{"formula": "Fe2P-type dimanganese phosphide(0001) slab", "case": "terminated by Mn3P over Mn3P2", "xc": "r²SCAN", "workfunction [eV]": 3.52}